Simulation summary

Task: estimate the HSE06-D3(BJ)//r2SCAN+rVV10 result for the etch step (*Si)2(*SiF)GeF → the surface without it + GeF2(g) (GeF2 leaving, with its neighbour's F; Ge in place of the reacting Si atom) on Si(100)-(2×1), with one F on each dimer atom (1.18 nm² cell) (remark: not checked against measurements; for the first to leave a perfect terrace).
Answer: ΔE to the adsorbed final state, prior to desorption 4.11 eV

Q: What does r2SCAN+rVV10//rev-vdW-DF2 give for the reaction CHOH* → HCO* + H* on Rh(211) (remark: not checked against measurements; the slab's lower magnetic state isn't used)?
A: The energy change of the surface reaction, each species adsorbed on its own is -0.52 eV.

Task: estimate the rev-vdW-DF2 result for the dissociation of adsorbed IrI into adsorbed Ir and I on Ir(111) (remark: this method puts whole depositions too far uphill).
Answer: energy change of the surface reaction, each species adsorbed on its own 0.17 eV

Task: estimate the RPBE//rev-vdW-DF2 result for the reaction cyclo[CH(SiH3)CHCHCHCH]* → cyclo[CH(SiH2)CHCHCHCH]* + H* on Si-terminated NiSi2(111) (remark: not checked against measurements).
Answer: energy change of the surface reaction, each species adsorbed on its own -0.34 eV

Q: What does r2SCAN+rVV10//rev-vdW-DF2 give for the reaction cyclo[CH2CH2CH2CH2CH]* → cyclo[CH2CH2CH2CHCH]* + H* on Si-terminated C54-TiSi2(111) (remark: not checked against measurements)?
A: The energy change of the surface reaction, each species adsorbed on its own is 0.41 eV.

Task: estimate the optB88-vdW//rev-vdW-DF2 result for the reaction MoF* + H* → Mo* + HF* on Si-terminated tetragonal MoSi2(112) (remark: this method puts whole depositions too far uphill).
Answer: energy change of the surface reaction, each species adsorbed on its own 2.13 eV

Task: estimate the optB88-vdW//rev-vdW-DF2 result for the reaction Cu(P(CH3)3)(Cp)* + O* → Cu(cyclo[CCHCHCHCH])(P(CH3)3)* + OH* on Cu(111) (remark: this method puts whole depositions too far uphill).
Answer: energy change of the surface reaction, each species adsorbed on its own -0.89 eV

Task: estimate the optB88-vdW//rev-vdW-DF2 result for Al(CH<sub>3</sub>CH(CH<sub>2</sub>)CH<sub>3</sub>)Cl_ads → Al(CH<sub>3</sub>CH(CH<sub>2</sub>)CH<sub>3</sub>)_ads + Cl_ads on Al<sub>3</sub>Ta(110) (Al termination) (remark: this method puts whole depositions too far uphill).
Answer: energy change of the surface reaction, each species adsorbed on its own 0.45 eV